At the WC level, the (100) face of orthorhombic lithium metagermanate (Cmc21, #36) (9.6 Å film) shows an ionization energy of 6.03 eV.
At the HSE06@PBE level, the (010) surface of Ga3P2As (Imm2) (11.7 Å film) shows an ionization energy of 5.51 eV.